First-principles data

Q: What does transition-state theory on optB88-vdW//r2SCAN+rVV10 give for the reaction Ru(EtCp)* + H2 → RuH* + EtCpH on methylated amorphous SiO2 (a model of SiOCH), with 2.8 Si-CH3 and 1.4 OH per nm², carrying the product of O-H* + Ru(EtCp)2 → O-Ru(EtCp)* + EtCpH (in-plane cell area 1.45 nm², pressure of the gas 10 Pa) (remark: not checked against measurements; a lower path may exist; a spin crossing wasn't calculated; one patch of a glass that a learned potential made; the precursor's own reaction is doubtful; the slab may have a lower form)?
A: The activation energy of the reaction from the adsorbed state, from the local Arrhenius slope at 250 °C is 1.72 eV, the log10 of the rate constant from the adsorbed state in s⁻¹ at 250 °C is -3.2 and the log10 of the forward turnover frequency in s⁻¹ at 250 °C, neglecting the reverse reaction is -10.6.

Task: estimate the transition-state theory on r2SCAN+rVV10 result for the reaction N-H* + Ru(EtCp)2 → N-Ru(EtCp)* + EtCpH (Ru(EtCp)2 = bis(ethylcyclopentadienyl)ruthenium) at a full inhibitor layer of benzoic acid (bound by PhCOOH + NH2* → C7H5O2* + NH3; 4.3 per nm²), less one molecule per cell, on amorphous Si3N4 with 4.3 NH2 and 4.3 NH per nm² (1.16 nm² cell, gas at 10 Pa) (remark: not checked against measurements; from a constrained structure, not a true saddle; its edge-sharing tetrahedra may be unusually reactive; one patch of a glass that a learned potential made; the slab has a lower form; with estimated vibrations).
Answer: activation energy of the reaction from the adsorbed state, from the local Arrhenius slope at 250 °C 5.36 eV, log₁₀ of the Arrhenius prefactor for the surface reaction starting from the adsorbed state, in s⁻¹, at 250 °C 12.9, log10 of the rate constant from the adsorbed state in s⁻¹ at 250 °C -38.7 and log10 of the reaction probability per impingement at T = 250 °C -49.9